DFT results

According to DFT-LDA, a (311)-oriented aluminum surface (3.6 Å thick film) (remark: doubtful: it includes the strain energy of another functional's geometry) has a surface energy γ of 1.33 J/m². Experiment gives Al (Fm-3m) a mean surface energy of 0.98 J/m² (crystal-vapor).

According to MACE-MPA-0 (machine-learned potential), a (11-20)-oriented GaAlNP surface (P3m1) (7.0 Å thick film) has a surface energy γ of 0.53 J/m².